Calculations on HfZrMn3Ge4 in Fmm2 with DFT-LDA (remark: doubtful: it includes the strain energy of another functional's geometry) yield an excess enthalpy over a mechanical mixture of Fmmm Hf2Mn3Ge4 and Fmmm Zr2Mn3Ge4 of -0.096 meV atom⁻¹.